Compound; Space group; System; Theory; Remark; Result; experiment
ordered W0.5Mo0.5; R-3m; at 6 GPa; GGA-PBE; -; atomic volume 16 A^3/atom; -
Fe3Co4PtPd4; Pmm2; -; SevenNet-0 (machine-learned potential); -; formation enthalpy 0.0 eV/atom; -
W3MoSe6Te2; Pmm2; -; PBE0; -; calculated Eg (direct) 2.118 eV; -
NiZnO2; P-4m2; -; GGA-PBEsol; not the ground state; "calculated density 5.763 g/cc; average distance from each atom to its closest neighbor 1.930 angstrom; lattice constant a 3.296 angstrom; lattice parameter c 4.139 angstrom; average of the 4 shortest interatomic distances from the Ni site 1.914 angstrom"; -
CuBiSbCl; P3m1; -; PET-MAD-S 1.6+D3(BJ) (machine-learned potential); -; formation enthalpy -0.2 eV/atom; -
SbTaCl8; Cmmm; at 1 GPa; PBE+D3(BJ); -; electron effective mass m* 0.55 m₀; -
Ga4PAsSb2; Cm; -2% (001) biaxial strain; GGA-PBE; -; "longest P–X distance (X = first-shell neighbor) 2.444 angstrom; out-of-plane strain ε⊥ for the (001) orientation 1.374 %"; -
Cd3S2Te; P3m1; -2% biaxial strain in the (0001) plane; GGA-PBE; -; lowest Γ-point phonon frequency excluding acoustic modes (imaginary reported as negative) 23.23 cm⁻¹; -
ordered Ta0.5Nb0.5C; P4/mmm; -; r²SCAN; -; formation enthalpy -0.7 eV/atom; -
Co3Ni2Si10; Immm; +3% biaxial strain parallel to (001), zero out-of-plane strain; LAK; -; near-Fermi-level density of states (DOS, window half-width ≈ 0.4 eV) 0.214 states/eV per atom; -
GaB2N2As; P3m1; at 5 GPa; GGA-PBEsol; -; "lattice constant a 3.048 angstrom; lattice parameter c 7.521 angstrom; calculated density 5.333 g/cc; average distance from each atom to its closest neighbor 1.760 angstrom; shortest B–neighbor distance in the first coordination shell 1.538 angstrom; longest B–X distance (X = first-shell neighbor) 2.034 angstrom"; -
TiCrN; Cmmm; -; PET-OMat-S (machine-learned potential); -; "Hill shear modulus 90.57 GPa; Young's modulus (Voigt–Reuss–Hill average) 236.9 GPa"; -
Fe5Co2PdNi2; P4/mmm; -; GGA-PBEsol; -; atomic volume 11 A^3/atom; -
ordered PdGe0.5Si0.5; Pmn21; -; GGA-PBEsol; -; atomic volume 15 A^3/atom; -
TlGaPAs; P3m1; -; GGA-PBEsol; -; lowest Γ-point phonon frequency excluding acoustic modes (imaginary reported as negative) 36.90 cm⁻¹; -
zinc orthosilicate; I4/mmm; -; DFT-LDA; -; calculated bandgap energy 1.5 eV; Zn2SiO4 (willemite, R-3): band gap = 5.4 eV
YAlN2; P3m1; -; GGA-PBEsol; -; atomic volume 14 A^3/atom; -
Ag3Sb; Pmm2; uniaxial [001] strain of -1%; r²SCAN; -; "near-Fermi-level density of states (DOS, window half-width ≈ 0.2 eV) 0.276 states/eV per atom; Fermi-surface average of vF 9.531 10⁵ m/s; energy difference ΔE with respect to the unstrained lattice 0.269 meV/atom; uniaxial stress σ (positive in tension) -0.452 GPa"; -
Cu2InAlO5; P63/mmc; -; r2SCAN+D4; -; "near-Fermi-level density of states (DOS, window half-width ≈ 0.4 eV) 0.354 states/eV per atom; spin polarization around the Fermi energy -87.13 %; maximum spin magnetic moment on a single atom 0.660 Bohr magnetons"; -
ordered Ga0.5Al0.5N; P3m1; -2% (0001) biaxial strain; HSE06@PBE; -; calculated Eg (direct) 4.159 eV; -
LaYAl2O6; R32; -1% (10-10) biaxial strain; GGA-PBEsol; doubtful: the cells may differ in a second way, such as a distortion that only some of them made, so their differences needn't come from the stated change; electron effective mass m* 0.90 m₀; -
Ga7AlP3As5; Pm; +2% biaxial strain in the (001) plane; GFN1-xTB (tight binding); -; "energy difference ΔE with respect to the unstrained lattice 6.987 meV/atom; mean in-plane stress (negative in compression) 2.394 GPa"; -
rock salt vanadium(III) nitride; -; -; MS2; doubtful; near-Fermi-level density of states (DOS, window half-width ≈ 0.2 eV) 0.798 states/eV per atom; -
Sn5O6; P21/c; +3.6% uniaxial strain along [001], other dimensions held; vdW-DF-cx; doubtful; hole effective mass (harmonic mean over directions) 0.798 m₀; -